Calculated properties

Within r²SCAN + Kubo-Greenwood on PBEsol geometries, Al lattice sites left vacant at random in Al3Ni (Pnma) (Al-site fraction 8%, overall site fraction 6.2/100, no phonons, direction-averaged) (remark: the lattice partly rebuilt itself on relaxing; a cell changed shape, which a film might not allow; not fully relaxed) is found to have a residual resistivity of 42.3 μΩ cm and a residual resistivity per defect concentration of 6.8 μΩ cm per % of sites.

the reaction H2O* + O* → 2 OH* on Si-terminated Mo3Si(110) precovered with 11.8 O per nm² (in-plane cell area 1.35 nm²) was studied in rev-vdW-DF2 (remark: this method missed its lab check on clean surfaces' barriers; the surface itself rearranges; an adsorbed state may be short-lived; the layer has a lower arrangement that the search missed; the layer rearranges into a higher form than its reference, and a lower one may exist; a lower minimum lies just before the saddle; the top lies below the separated reactants or products), where its activation barrier from the separately adsorbed reactants equals -0.09 eV.

Within r²SCAN+rVV10, a substrate-free HfO2 film 6 cation layers thick, cut parallel to the (111) plane of the monoclinic P21/c crystal (bare, doped with 2 N for O and 1 O vacancy per 49 Å² cell, dopants in the second cation layer) (remark: this method missed its lab check; includes a lasting rearrangement of the host; includes a move of the O vacancy to the surface) is found to have a segregation energy from the film's middle (negative if favorable) of -0.389 eV per N.

Within r²SCAN+rVV10 on rescaled r²SCAN geometries, the V_Ni–O complex in NiSi2 (Fm-3m) (O in 2-fold Si coordination) (remark: not checked against measurements) is found to have a binding energy of interstitial O to the vacancy (positive if they attract, without zero-point energy) of 1.11 eV and a binding energy of interstitial O to the vacancy (positive if they attract, with zero-point energy from r2SCAN) of 1.12 eV.

The Ta_i defect in α-Al2O3 (lowest-energy structure taken separately for each charge) was studied in r2SCAN (remark: the same atoms are lower as another defect; a doubtful state; not checked against measurements), where its transition level above valence band (+4/+3) equals 3.04 eV, its pressure coefficient of the transition level's height above the valence band (+4/+3) equals 3 meV/GPa and its pressure coefficient of the transition level's depth below the conduction band (+4/+3) equals 47 meV/GPa.

Within PBEsol ΔSCF on r²SCAN+rVV10 geometries, an Al atom (in C4H10Al; bonded to 2 C, and to Ge of the surface) of reacted AlEt3 (split into C4H10Al (on Ge) and C2H5 (on Ge)) on bare Ge(100) slab with p(2×2) dimer buckling (coverage = 0.78/nm2) (remark: its lab check passed, but had no case like this; its calibration, in a metal, may not carry over; other products may be lower) is found to have a core-level Al 2p3/2 binding energy (from the vacuum level of the adsorbate-free surface, calibrated to one measured line) of 77.71 eV.

The V_P defect in cubic GaP (charge +3, atom: Ga with 3 P at 2.29 Å, 2.9 Å from the defect) was studied in PBEsol ΔSCF on r²SCAN geometries (remark: such values missed their lab check, which had only other elements; one k-point can split like atoms by about 0.3 eV; less sure, as charge may have moved towards the hole), where its core-level Ga 2p binding-energy shift (relative to the perfect crystal) equals 1.31 eV.

Within ωB97M-V/SMD//B3LYP-D4 with 12 explicit outer waters plus a DLPNO-CCSD(T) correction found without them, the reaction [Co(C3H3O4)(H2O)5]²⁺ ⇌ [Co(C3H2O4)(H2O)4]⁺ + H2O + H⁺ in aqueous solution (ligand, in any protonation state: malonate) (remark: the same calculation in ωB97M-V/SMD missed its lab check; the method's mean absolute error on like measurements is 1.9 log units; a structure keeps a stray imaginary mode) is found to have a pKa at 25 °C of -7.7.

Within HSE06 at r²SCAN's lattice, Li_Zn-Li_i in B4 OZn (charge 0, Cs symmetry, local vibrational mode: the highest of 8, shared by the defect's Li and Li) (remark: its lab check passed, but had no case like this; the structure may be metastable in r2SCAN) is found to have a harmonic wavenumber of 727 cm-1.

Within PBE0-D3(BJ)//ωB97X-D3(BJ), the reactant complex of the gas-phase oxygen transfer Mo(EtCp)2 + N2O → MoO(EtCp)2 + N2 (triplet state) (remark: not checked against measurements) is found to have an enthalpy at 298 K relative to the separated reactants of -8.9 kJ/mol.

Within harmonic transition-state theory on r²SCAN+rVV10//rev-vdW-DF2, SiCl2I2* → SiClI2* + Cl* on the Si-terminated Mo5Si3(110) surface (remark: the same calculation in rev-vdW-DF2 missed its lab check on barriers; DFT didn't follow the whole path) is found to have a log10 of the forward rate constant in s⁻¹ (200 °C) of 11.7, a log10 of the forward rate constant in s⁻¹ (300 °C) of 11.9, a log10 of the forward rate constant in s⁻¹ (400 °C) of 12.0, a log10 of the backward rate constant in s⁻¹ (300 °C, per site at unit coverages) of -2.3 and a log10 of the reaction probability per collision from the gas (300 °C) of 0.0.

Within r2SCAN, an O atom (bonded to 1 In and 2 Ga; 3.64 Å from the defect) at interstitial H (charge +1; as a hydroxyl; nearest metals Ga at 2.5 Å, Ga at 2.5 Å, Ga at 2.8 Å, Ga at 2.8 Å and In at 3.0 Å) in amorphous indium gallium zinc oxide with an atomic ratio of In:Ga:Zn = 1:4:1 (remark: such values missed their lab check; a learned potential made the glass) is found to have a quadrupole coupling C_Q of ¹⁷O of 4.75 MHz and a field-gradient asymmetry η of 0.17.